the gas-phase ligand exchange ReF6 + AlCl3 → ReClF5 + AlCl2F was studied in r2SCAN-D4//ωB97X-D3(BJ) (remark: not checked against measurements; strong spin-orbit coupling is left out), where its transition-state enthalpy at 298 K (relative to the separated reactants, doublet path, step 2 of 2) equals -25.3 kJ/mol.

Within harmonic transition-state theory on rev-vdW-DF2, the elementary step *Al(N(CH3)3) → *Al + *N(CH3)3 on the Al termination of Ni2Al3(10-11) (remark: this method missed its lab check on barriers) is found to have a log10 of the forward rate constant in s⁻¹ (200 °C) of 6.8, a log10 of the forward rate constant in s⁻¹ (300 °C) of 8.0, a log10 of the forward rate constant in s⁻¹ (400 °C) of 8.8 and a log10 of the backward rate constant in s⁻¹ (300 °C, per site at unit coverages) of 7.7.

Within RPBE on rescaled r2SCAN geometries, a free-standing 1.86 nm thick (110) film of CoSi [P213] (36 atomic layers, both faces Si-terminated and cut 0.58 Å above the next Co/Si layer) (remark: functionals differ widely on its moments) is found to have a largest atomic magnetic moment of 0.48 μB, a lowest atomic magnetic moment (negative if opposed to the largest) of -0.01 μB and a net sum of the atomic magnetic moments (per 48-atom cell) of 2.46 μB.

A bismuth atom occupying a hafnium lattice site (Bi_{Hf}) in monoclinic hafnium(IV) oxide [P2_1/c] (charge 0, spin 1/2, about C1 symmetry, nucleus: Hf with 7 O at 2.03 to 2.24 Å, 3.93 Å from the atom with the most spin) was studied in HSE06 (remark: this charge is never the stable one), where its net spin on the atom (in its Voronoi cell) equals 0.006 electrons, its net p spin on the atom (in its PAW sphere) equals 0.001 electrons and its net d spin on the atom (in its PAW sphere) equals 0.006 electrons.

Within LAK on r2SCAN geometries, InAs (F-43m) with Hg on 1.56% of the In sites (2.8×10²⁰ cm⁻³) (periodic array of neutral dopants, at the undoped r2SCAN+rVV10 lattice, no spin-orbit coupling) (remark: the same calculation in HSE06 missed its lab check) is found to have a rise of the absorption edge of 0.172 eV, an optical effective mass of the holes of 0.513 m_e and a unscreened plasma energy of 0.864 eV.

Within r²SCAN, carbon on the oxygen site with added hydrogen near the interface of a-HfO2 on a-InGaZnO4 (distance from interface 1 into the amorphous InGaZnO4: 6.7 Å) (remark: one site in one model; a nearby site is lower; a lower state of another sort isn't counted; includes a wider rearrangement of the stack; the passivant doesn't stay bonded at the defect; an unsure charge correction; its depth differs with its charge; not checked against measurements) is found to have a binding energy (positive if bound) relative to a free H atom (charge +3 before and after) of 4.33 eV.

one niobium atom incorporated in MnP-type RhSi at the rhodium lattice site 0.8 Å below the (011) surface terminated by silicon (b < a < c setting) was studied in BEEF-vdW on rescaled rev-vdW-DF2 geometries (remark: the same calculation in rev-vdW-DF2 missed its lab check on pure metals), where its substitution energy (Nb taken from solid Nb, Rh returned to solid Rh) equals 2.05 eV and its segregation energy (from the like site 3.3 Å deep, negative if this site is favored) equals 0.40 eV.

Within optB88-vdW//rev-vdW-DF2, the reaction Al(CH3CH(CH2)CH3)3* → Al(CH3CH(CH2)CH3)2* + CH3CH(CH2)CH3* on Al-terminated RuAl(100) precovered with 6.2 CO per nm² (1.61 nm² cell) (remark: the same calculation in rev-vdW-DF2 missed its lab check on clean surfaces' barriers; the barrier may be far too high, as the path may not begin at the reactant's lowest pose; the layer rearranges into a higher form than its reference, and a lower one may exist; the clean surface was searched harder than the layer; only an estimate, as no saddle converged; it binds differently on the clean surface) is found to have an energy of the transition state less that on the clean surface, both relative to the gas of 0.59 eV.

the reaction AlH2(acac)* → AlH(acac)* + H* on Al-terminated NiAl(100) (acac: acetylacetonate) was studied in RPBE//rev-vdW-DF2, where its energy of the transition state relative to the gas-phase reactant equals -1.66 eV.

Within r²SCAN, an O atom (bonded to 2 In and 2 Zn; 3.84 Å from the defect) at interstitial H (charge -1; as a hydroxyl; nearest metals Zn at 2.3 Å, Zn at 2.4 Å, In at 2.8 Å, Zn at 3.0 Å and In at 3.0 Å) in amorphous In-Zn oxide (In:Zn = 1:2) (remark: not checked against measurements; a learned potential made the glass; it may ionize in a larger cell; metals trap two of the electrons, and in HSE06 such forms are almost never as stable as charge +1; without the cell's charged background, about 0.2 eV higher per unit of positive charge; with the core hole its sign may differ) is found to have an initial-state O 1s binding-energy shift (relative to its element's mean in the defect-free film) of 0.12 eV and an initial-state O 1s binding-energy shift (relative to the same atom without the defect) of 0.06 eV.

Within rev-vdW-DF2, the band of the O-H stretch of OH bonded to Si (one mode per cell) at the reacting site after the step O-H* + MoO2Cl2 → O-MoO2Cl* + HCl on OH/Si(111) at 1 ML coverage (one OH atop each surface Si) (computational cell 1.2 nm² in area) (remark: an idealized termination; the product may have lower forms) is found to have a harmonic wavenumber of 3619 cm-1.

A Si atom (bonded to 3 O at 1.53 to 1.56 Å; 2.0 Å from the defect's centre; 5.8 Å into the amorphous SiO2 from the interface) at an O vacancy (charge +2; 5.8 Å into the amorphous SiO2 from the interface) in a stack of orthorhombic Hf0.5Zr0.5O2(100) on amorphous SiO2 was studied in HSE06 ΔSCF (remark: atoms' shifts narrowly missed their lab check; one small model of the interface; the alloy is an ordered stand-in; the frozen core made Si's shifts 12% too large in test molecules), where its core-level Si 2p binding-energy shift (relative to the mean line inside the amorphous SiO2 without the defect) equals 2.89 eV.

Within r2SCAN+rVV10//rev-vdW-DF2, Ni(CH2CHCH2)Cp adsorbed on Ni/Si-terminated NiSi(111) precovered with 7.8 Ni per nm² (slab area 1.16 × 10⁻¹⁴ cm² per cell) (remark: the same calculation in rev-vdW-DF2 missed its lab check on clean surfaces) is found to have a formation energy (against Ni(CH2CHCH2)Cp(g)) of -4.28 eV.

Within r2SCAN+rVV10, the band of the C-C stretch of CH3 bonded to C (mixed with the N-C stretch of CH3 bonded to N; the higher in wavenumber of 2 such; 2 modes per cell) at the reacting site before the step N-Hf(NH2)(NEtMe)2* + NH3 → N-Hf(NH2)2(NEtMe)* + HNEtMe (earlier: Hf(NEtMe)4 binds at N-H and loses NEtMe as HNEtMe, then NH3 replaces the grafted group's NEtMe with NH2, releasing HNEtMe) on β-Si3N4(0001) functionalized with NH2 at 6.0/nm² and NH at 6.0/nm² (computational cell 1.5 nm² in area) (remark: not checked against measurements) is found to have an infrared intensity (per cell, field normal to the surface) of 12 km/mol.

Within RPBE//r2SCAN+rVV10, the reaction Sc* + F* + Hdmae(g) → Sc(dmae)* + HF(g) (dmae = 2-dimethylaminoethoxide) at a top Sc atom (originally bonded to 5 F) on five-coordinate site of ScF3(100) (periodic surface cell, 1.62 nm² in area) (remark: not checked against measurements; includes a rearrangement of the surface) is found to have a reaction energy of the ligand's uptake of 0.44 eV.

Within r2SCAN+rVV10//rev-vdW-DF2, the reaction Si2Cl6* → SiCl2SiCl3* + Cl* on Co/Si-terminated CoSi2(110) (remark: the same calculation in rev-vdW-DF2 missed its lab check; DFT didn't follow the whole path) is found to have an activation barrier from the adsorbed reactant of 0.43 eV and an energy of the transition state relative to the gas-phase reactant of -0.24 eV.